Within r²SCAN, an O atom (bonded to 2 Ga and 2 Zn; to 1 Ga and 2 Zn without the defect; 3.93 Å from the defect) at interstitial H (charge +1; as a hydroxyl; nearest metals Ga at 2.3 Å, Ga at 2.3 Å, Zn at 2.7 Å, In at 2.8 Å and Zn at 3.0 Å) in non-crystalline In–Ga–Zn oxide with [In]:[Ga]:[Zn] = 2:1:2 (remark: such values missed their lab check; a learned potential made the glass) is found to have a quadrupole coupling C_Q of ¹⁷O of 3.71 MHz and a field-gradient asymmetry η of 0.75.

Within harmonic transition-state theory on RPBE//rev-vdW-DF2, the step H$_2$(ad) + Cl(ad) → HCl(ad) + H(ad) on the Ni termination of δ-Ni$_2$Si(100) in the b < a < c cell setting (remark: only an estimate, as no saddle converged) is found to have a log10 of the forward rate constant in s⁻¹ (200 °C, per site at unit coverages) of 2.9, a log10 of the forward rate constant in s⁻¹ (300 °C, per site at unit coverages) of 4.6, a log10 of the forward rate constant in s⁻¹ (400 °C, per site at unit coverages) of 5.9 and a log10 of the backward rate constant in s⁻¹ (300 °C, per site at unit coverages) of 11.8.

Within transition-state theory on r²SCAN+rVV10, the reaction Br* + H* → HBr(g) (recombinative desorption) at the two atoms of the upper terrace's last dimer (Ge-Br and Ge-H) on stepped Si(001)-(2×1) with rebonded SB steps, H-terminated except at the reaction site (4.73 nm² slab cell) (remark: this method missed its lab check on barriers; a lower path may exist; the products lie above the transition state; the saddle may be that of another motion) is found to have a log10 of the rate constant of crossing the barrier in s⁻¹ (400 °C) of -1.1, a log10 of the rate constant of crossing the barrier in s⁻¹ (600 °C) of 2.5, a log10 of the rate constant of crossing the barrier in s⁻¹ (800 °C) of 4.8 and a log10 of the rate constant of crossing the barrier in s⁻¹ (1000 °C) of 6.3.

the gas-phase ion-pair dissociation e⁻ + MoCl$_2$Br$_3$ → MoCl$_2$Br$_2$⁺ + Br⁻ + e⁻ was studied in B2GP-PLYP-D3(BJ)//ωB97X-D3(BJ) (remark: not checked against measurements), where its thermochemical threshold energy at 0 K equals 6.61 eV.

Within HSE06 on r²SCAN geometries, an In atom (neighbours O at 2.12, 2.16, 2.22, 2.24 and 2.35 Å; nearest metal Zn at 3.05 Å; 1.95 Å from the defect) with the most spin in its sphere at an O vacancy (charge +1; the missing O was bonded to 1 In and 2 Zn; nearest metals In at 2.0 Å, Zn at 2.0 Å, Zn at 2.5 Å, In at 3.4 Å and In at 3.4 Å) in non-crystalline In–Ga–Zn oxide with [In]:[Ga]:[Zn] = 1:3:2 (remark: a learned potential made the glass; this form is never the stable one in HSE06) is found to have a net s spin on the atom (in its PAW sphere) of 0.122 electrons, a net p spin on the atom (in its PAW sphere) of 0.075 electrons and a net d spin on the atom (in its PAW sphere) of 0.011 electrons.

Within HISS + one-dimensional multiphonon theory with HSE06 coupling, a Ga self-interstitial (Ga$_{\mathrm{i}}$) in β-gallia (total magnetization (μB): 0 for q = +3, 1 for q = +2) (remark: one charge is never the lowest (negative U); from an extrapolated curve; near or past the s-wave limit, so it only shows fast capture; such values missed their lab check badly, and real capture can be far faster) is found to have a direct multiphonon capture cross-section at 300 K (electron capture at charge +3) of 2.6e-12 cm².

HI on unpassivated, bare W(110) (coverage 0.88 per nm², reacted: split into I (on W) and H (on W), 1 I-H bond opened) was studied in rev-vdW-DF2 (remark: the same calculation in r2SCAN+rVV10 missed its lab check; other products may be lower), where its reactive adsorption energy from the gas (negative if exothermic) equals -3.24 eV.

an isolated slab with 6 metal-atom layers built from bulk ferroelectric Pca21 ZrO$_2$ in the (100) orientation (c as the polar axis, adsorbate-free 1×2 supercell of area 51 Å² containing 2 Gd_Zr and 1 V_O, dopants in the first cation layer from the surface) was studied in one-shot HSE06 on r²SCAN+rVV10 orbitals and geometries (remark: the same calculation in r2SCAN+rVV10 missed its lab check; the doped film is only metastable; the doped film is only metastable with the dopants in the middle), where its segregation energy from the film's middle (negative if favorable) equals -0.426 eV per Gd.

The etch step (*N)3Si(NH2) + HF(g) + H2O(g) → (*N)2SiF(NH2) + *NH + H2O(g) (HF breaking the Si-N back bond, with H2O as the proton's relay) on amorphous Si$_3$N$_4$ with NH$_2$ and NH surface densities of 4.3 and 4.3 nm⁻² (initial coordination shell of the reacting Si: 4 N at 1.72, 1.75, 1.77 and 1.77 Å, scissile bond 1.77 Å, supercell area 1.16 nm²) was studied in transition-state theory on rev-vdW-DF2//r²SCAN+rVV10 (remark: r2SCAN+rVV10 missed its lab check on barriers; a lower path may exist; its edge-sharing tetrahedra may be unusually reactive; one patch of a glass that a learned potential made; one site of one small amorphous model; the surface is metastable, as it has a lower form), where its log10 of the rate constant of crossing the barrier in s⁻¹ (from the adsorbed state, 25 °C) equals -15.2, its log10 of the rate constant of crossing the barrier in s⁻¹ (from the adsorbed state, 250 °C) equals -2.9 and its log10 of the rate constant of crossing the barrier in s⁻¹ (from the adsorbed state, 600 °C) equals 3.7.

Within HSE06 + one-dimensional multiphonon theory, P at the O position (P$_{\mathrm{O}}$) in indium gallium zinc oxide (InGaZnO$_4$) (P2/m, no. 10) (ordered cation arrangement, at the O site with 3 In and 1 Zn nearest neighbours, mean distance 2.12 Å, net magnetization 0 μB in charge state +7 and 1 μB in charge state +6, metastable structure in charge state +6) (remark: it has rearranged away from the named sites; one charge is never the lowest (negative U); an unsure charge correction; from an extrapolated curve; near or past the s-wave limit, so it only shows fast capture; such values missed their lab check badly, and real capture can be far faster) is found to have a direct multiphonon capture cross-section at 300 K (electron capture at charge +7) of 4.7e-11 cm², a direct multiphonon capture cross-section at 150 K (electron capture at charge +7) of 9.6e-11 cm², a direct multiphonon capture cross-section at 450 K (electron capture at charge +7) of 3e-11 cm², a direct multiphonon capture coefficient at 300 K (electron capture at charge +7) of 0.0011 cm³/s and an activation energy of the capture cross-section near 300 K (electron capture at charge +7) of -0.03 eV.

Within RPBE, (22$\bar{4}$3)[1$\bar{1}$00] STGB in hcp Hf (remark: not checked against measurements) is found to have a work of separation of 2.86 J/m².

The reaction MoO2Cl2 → MoO2Cl* + Cl* at a full inhibitor layer of butanethiol (bound by BuSH + OH* → C4H9S* + H2O; 3.3 per nm²) on amorphous HfO$_2$ with 6.7 OH/nm² (lateral cell area: 1.19 nm²) was studied in rev-vdW-DF2//r²SCAN+rVV10 (remark: not checked against measurements; one patch of a glass that a learned potential made), where its reaction energy (from the separated reactants to the adsorbed products) equals -0.49 eV.

Within HSE06 ΔSCF on r²SCAN+rVV10 geometries, a C atom (bonded to H and 2 O, and to Si of the surface) of intact adsorbed HCOOH on bare Si(100) in the p(2×2) buckled-dimer reconstruction (adsorbate coverage of 0.85 per nm²) (remark: not checked against measurements; at best metastable, as a reacted form is lower) is found to have a core-level C 1s binding-energy shift (relative to C bonded to H and 2 O in gaseous HCOOH) of -4.44 eV.

Within r²SCAN+rVV10, Ru(EtCp)2 adsorbed on bare Ni(111) (molecular adsorption, coverage 1.20 nm⁻²) (remark: partly dissociated, with a bond stretched by over 18%) is found to have a net Bader charge on the adsorbate of -0.34 e, a work function change on adsorption of -1.62 eV and a magnitude of the adsorbate's Hirshfeld spin moment of 0.05 μB.

Within GGA-PBEsol, layered hexagonal (held flat) AlN with Sc on 20.8% of the cation sites (stress-free, one quasi-random Al38Sc10N48 cell) is found to have a lattice constant a of 3.383 Å and a lattice constant c of 4.230 Å.

gas-phase negative ion formation via e⁻ + RhOBr$_2$ → RhBr$_2$⁻ + O was studied in ωB97M-V//ωB97X-D3(BJ) (remark: not checked against measurements; unsure, as CCSD(T) disagrees), where its thermochemical threshold energy at 0 K equals -0.33 eV.

Within detailed balance with unit sticking on RPBE//rev-vdW-DF2, Al/Rh-terminated RhAl(110) with adsorbed CH$_3$NC(CH$_3$)NCH$_2$ (remark: the same calculation in rev-vdW-DF2 missed its lab check on binding energies) is found to have a log10 of the desorption rate constant in s⁻¹ (200 °C) of 7.9, a log10 of the desorption rate constant in s⁻¹ (300 °C) of 9.8 and a log10 of the desorption rate constant in s⁻¹ (400 °C) of 11.1.

C at the Se position (C$_{\mathrm{Se}}$) in α-arsenic(III) selenide (4e position, CN = 2 (As), average neighbour distance 2.41 Å) was studied in r²SCAN+rVV10, where its distance from the C atom to its nearest neighbour, Se (charge 0) equals 1.96 Å, its displacement of the C atom from the lattice site (charge 0) equals 2.02 Å, its distance from the C atom to its nearest neighbour, As (charge -2) equals 1.88 Å and its displacement of the C atom from the lattice site (charge -2) equals 1.20 Å.

Within GGA-PBEsol, a single Mo adatom on monolayer MoS2 under 3% of biaxial tension (remark: the same calculation in r2SCAN+rVV10 missed its lab check on barriers; assumes that the spin changes freely along the path) is found to have a hopping diffusion barrier in the easiest direction of 1.988 eV.

Within ωB97X-D3(BJ), gaseous SiCl(NMe2) (name: chloro(dimethylamido)silicon) is found to have a Si-Cl distance of 2.105 Å, a Si-N distance of 1.704 Å and a Cl-Si-N angle of 102 degrees.

The reaction Be (adatom) + Al (top layer) → Be (top layer) + Al (adatom) (incorporation of an adatom) on clean (11$\bar{2}$0)-oriented AlN surface (1.07 nm² slab cell) was studied in r²SCAN+rVV10, where its mean length of the Be atom's bonds to the host (as an adatom) equals 2.35 Å and its mean length of the Be atom's bonds to the host (in the top layer) equals 1.82 Å.

Within LDA, wurtzite AlN with La on 16.7% of the cation sites ((0001) film at 0% biaxial strain, one quasi-random Al40La8N48 cell) (remark: not checked against measurements) is found to have a static permittivity perpendicular to c (at fixed strain) of 11.71 and a static permittivity along c (at fixed strain) of 13.69.

Cl substituting for Al at the Σ5 (210)[001] symmetric tilt grain boundary in RuAl with the CsCl structure (one solute per 1.19 nm² of boundary area) was studied in GGA-PBEsol (remark: not checked against measurements), where its segregation energy from a substitutional site in bulk RuAl (negative if bound) (most stable site) equals -1.13 eV.

the capture of a free electron by vapor-phase GeCl$_2$(NH$_3$) with dissociation to GeCl$_2$⁻ + NH$_3$ was studied in r²SCAN-D4//ωB97X-D3(BJ) (remark: not checked against measurements), where its thermochemical threshold energy at 0 K equals -0.63 eV.